Calculated properties

formula  space group  case  theory  vibrational energy ħω of S in the fixed host (lower of two modes across the path) [meV]  vibrational energy ħω of S in the fixed host (higher of two modes across the path) [meV]
tungsten carbide  P-6m2  S_i migration, kick-out configuration with S in place of C at the energy minimum, taken at the highest saddle for 3D migration, with 3 W and 6 C around S  r2SCAN  86  86